Computed values

r2SCAN meta-GGA run on Nb2NClF6 in Pma2 finished: electronic permittivity by r2SCAN = 3.42
r2SCAN meta-GGA run on Ba2YbTl2H2 in I4/mmm finished: energy of formation = -0.56 eV per atom